Simulation summary

When the (10-11) surface of BiRu2O6 (P-31m) (ending in O over O and Ru) is calculated with r2SCAN, the scalar surface stress ½ Tr f (positive if tensile) is 0.0 N/m.